Calculations on an O vacancy near the a-HfO₂/monolayer-WS₂ interface (4.2 Å into the amorphous HfO2 from interface 1, at a site bonded to 3 Hf) with r2SCAN+rVV10 (remark: one site in one model; one charge is only metastable; the same calculation in HSE06 missed its lab check) yield a transition level above valence band of monolayer WS2 (+1/0) of 2.02 eV.

With DFT (r2SCAN), we obtain for Ti solute at the Σ5 (210)[001] STGB in bcc Mo (1.13 solute atoms per nm²) (remark: this method missed its lab check; the solute's site lies off the boundary plane) a segregation energy from its most stable site in bulk Mo (negative if bound) (most stable site) of 0.04 eV.

Calculations on the reaction Si-C + H2 → Si-H + H-C of one molecule with one Si-C bond in amorphous Si₃₆N₂₂C₂₈H₅₄ (SiCN:H, [H] = 39 at.%) (at one 1.89 Å bond picked for a low product, with the attacked Si bonded to 1 H, 1 N and 2 C, and the leaving C to 1 H and 3 Si at angles of 90°, 110° and 146° to the bond, at the transition state) with r2SCAN+rVV10 (remark: the glass is a bond-switching model) yield an imaginary wavenumber with the rest of the glass held still of 944 cm-1, a distance from the attacked Si to the leaving C of 2.19 Å, a distance from the attacked Si to the molecule's attacking H of 1.71 Å, a distance from the molecule's attacking H to the transferred H of 1.19 Å and a distance from the leaving C to the transferred H of 1.29 Å.

With PBE0-D3(BJ), we obtain for gaseous TaF5(NH3) a shortest Ta-F distance (centre to ligand) of 1.850 Å, a longest Ta-F distance (centre to ligand) of 1.882 Å, a Ta-N distance (centre to ligand) of 2.310 Å, an intrinsic atomic orbital charge on the central Ta of 2.20 e and a Bader charge on the central Ta of 3.26 e.

With LAK on r2SCAN geometries, we obtain for an O atom (bonded to 2 In, 1 Ga and 1 Zn; 3.89 Å from the defect) at interstitial H (charge -1; as H on metal; nearest metals Ga at 1.6 Å, In at 2.0 Å, Ga at 2.9 Å, Ga at 3.1 Å and Ga at 3.1 Å) in underdense amorphous InGaZnO₄ of density 5.24 g/cm³ (remark: such values missed their lab check; a learned potential made the glass; usually not the lowest form at this charge) a quadrupole coupling C_Q of ¹⁷O of -1.64 MHz.

With r2SCAN with HSE06 band edges, we obtain for a tungsten atom occupying an yttrium lattice site in YAG (Y₃Al₅O₁₂) in Ia3̄d (in the growth that favours it most, with chemical potentials relative to the elements of 0 eV for W and -5.2 eV for Y) (remark: an unsure finite-size correction; not checked against measurements) a formation energy with Fermi level at valence band top (charge +3) of -6.03 eV.

Calculations on the reaction Ni* + dmpe(g) → Ni(dmpe)* (dmpe = 1,2-bis(dimethylphosphino)ethane) at a top Ni atom (originally bonded to 5 Cl) on NiCl2(10-14) (1.44 nm² cell) with HSE06-D3(BJ)//r2SCAN+rVV10 (remark: not checked against measurements) yield a reaction energy of the ligand's uptake of -2.67 eV.

With hybrid DFT (HSE06), we obtain for an interstitial iridium atom in corundum (Al₂O₃) (net spin 0 μB at charge -1 and 1 μB at charge -2) (remark: the same atoms are lower as another defect; such values missed their lab check) a relaxation energy (charge -1, from the geometry of charge -2) of 2.73 eV.

With HSE06 on r2SCAN+rVV10 geometries, we obtain for Pca2₁ ZrO₂ with 3.12% Mg on cation sites, compensated by vacancies on 1.56% of O sites ((001) film at -1% biaxial strain, one quasi-random Zr31MgO63 cell) (remark: not checked against measurements) a calculated band gap (counting any defect levels) of 5.16 eV.

Calculations on an N atom (bonded to 3 Si at 1.68 to 1.76 Å; 3.8 Å from the defect's centre; 3.7 Å into the amorphous Si3N4 from the interface) at a Si dangling bond (backed by two N and one O) (charge -1; 0.2 Å into the amorphous Si3N4 from the interface) in a stack of SiO₂-on-Si₃N₄ structure with PBEsol ΔSCF on HSE06 geometries (remark: atoms' shifts narrowly missed their lab check; one small model of the interface) yield a core-level N 1s binding-energy shift (relative to the same atom without the defect) of -0.78 eV, an initial-state part of the N 1s shift (relative to the same atom without the defect) of -0.84 eV and a final-state (screening) part of the N 1s shift (relative to the same atom without the defect) of 0.06 eV.

With ωB97M-V//ωB97X-D3(BJ), we obtain for gaseous CoOBr (name: bromooxocobalt) (remark: not checked against measurements; unsure, as CCSD(T) disagrees) an adiabatic ionization energy (the cation is rearranged) of 9.96 eV.

Calculations on two H at a single O vacancy site in amorphous In Zn oxide with In and Zn in the atomic ratio 1:3 with DD-PBE0 (remark: a learned potential made the glass; not checked against measurements; in r2SCAN it would probably ionise first at some sites; a larger cell would probably lower r2SCAN's barrier at most sites) yield a standard deviation over sites of the lowest single-hop barrier (charge 0, from two H on metals to H2) of 0.42 eV.

Calculations on an interstitial ruthenium atom in zinc-blende Ge₀.₅Si₀.₅ (with the pure elements as reservoirs) with r2SCAN with HSE06 band edges (remark: a lower state may be missing; not checked against measurements) yield a formation energy with Fermi level in mid gap of 1.99 eV and a most stable charge with Fermi level in mid gap of 0.00 e.

With r2SCAN+rVV10, we obtain for a free-standing ZrO₂ slab (parent phase: monoclinic P21/c, orientation: (1̄11), cation layers: 5) (with 1 NH3 taken up on each face per 44 Å² cell) (remark: the same calculation in HSE06 missed its lab check; sensitive to the arrangement of H; the k-mesh can miss a band edge) an ionisation energy (from the bulk band edge, mean of both faces) of 5.68 eV.

With PBE0-D3(BJ)//ωB97X-D3(BJ), we obtain for the gas-phase dissociative ionization e⁻ + SiMe(NH2)3 → SiMe(NH2)2⁺ + NH2 + 2 e⁻ (remark: not checked against measurements) a thermochemical threshold energy at 0 K of 10.04 eV.

Calculations on fluorine incorporated in place of oxygen in an amorphous oxide of In, Ga and Zn in the atomic ratio 1:3:2 (at an O site originally bonded to Ga at 1.79 Å, Zn at 1.94 Å, Zn at 2.10 Å, In at 2.41 Å, Fermi level at the conduction band minimum, against ½F2 and ½O2) with HISS (remark: a learned potential made the glass; not checked against measurements; one site in one model; the ion has left its site, so it's more like an interstitial near a neutral vacancy) yield a formation energy (charge -1) of -0.11 eV.